Computed values

HSE predicts that zinc-blende Si₀.₅Ge₀.₅ has a calculated band gap of 1.2 eV. Experimentally, Si0.5Ge0.5 (alloy, amorphous) has an optical gap of 1.45 eV (film, hydrogenated a-Si,Ge:H, about 50 at.% Ge, glow discharge, Tauc plot).
GGA-PBE predicts that WCoSr₂S₆ in Fm3̄m (2 GPa) (remark: doubtful) has a density of states within about 0.2 eV of the Fermi level of 0.419 states/eV per atom and a spin polarisation near the Fermi level of 1.71 %.
GGA-PBE predicts that Cu in Fd3̄m has a density of 8.338 g/cm³, a mean distance to the nearest neighbour of 2.513 Å, a lattice constant a of 6.722 Å and a mean distance from the Cu site to its first shell of neighbours of 2.629 Å. As measured, Cu (Fm-3m) has a density of 8.96 g/cm³ (at STP).
DFT-LDA predicts that TiZrPb₂O₆ in Pmm2 (-1% axial strain in the [001] direction) has an electron effective mass of 0.49 electron masses.
r2SCAN+D3(BJ) gives Cd₃SeTe₂ in P3m1 a calculated band gap of 0.7 eV.
GGA-PBE predicts that AgK₂Sb in Cmcm (remark: without LO-TO splitting) has a highest zone-center phonon of 184 cm⁻¹.
MACE-MPA-0 (machine-learned potential) predicts that NiPdSi₂ in Pmc2₁ has a volume of 13 Å³ per atom.
PET-OMat-S (machine-learned potential) predicts that ordered Ge₀.₂₅Si₀.₇₅O₂ in P4̄ (+1.6% (001) biaxial strain) has a volume of 16 Å³ per atom.